Simulation summary

* silicon nitride (Si3N4), (0001) thin film, approx. thickness 7 Å, Sb instead of the outermost N: revTPSS E_vac − E_CBM 3.7 eV